Formula, Symmetry, Case, Theory, Mean density of states in a window of roughly ±0.2 eV centred on E_F [states/eV per atom]
titanium niobium silicide TiNbSi₄, C2/m, "(100) slab, 20.4 Å film", r²SCAN, 0.489